DFT results

Formula & Symmetry & Functional & Remark & Result \\
\hline
RuCo3Ge3Si & R3 & MGGAC & - & N(E) within ~0.2 eV of EF 0.168 states/eV per atom; spin polarisation of the electronic states near the Fermi level 89.41 %; maximum atom-resolved spin moment 1.090 μB \\
Cu4SrCS & P-6m2 & WC & - & N(E) within ~0.2 eV of EF 0.255 states/eV per atom \\
intermetallic FeIrMnGa & F-43m & r²SCAN & - & N(E) within ~0.2 eV of EF 0.784 states/eV per atom; average Fermi velocity 3.543 10⁵ m/s; spin polarisation of the electronic states near the Fermi level -53.04 %; maximum atom-resolved spin moment 3.670 μB \\
BaSrPbRuO6 & F-43m & r²SCAN & not the ground state & N(E) within ~0.2 eV of EF 0.112 states/eV per atom; spin polarisation of the electronic states near the Fermi level -7.69 %; maximum atom-resolved spin moment 1.885 μB \\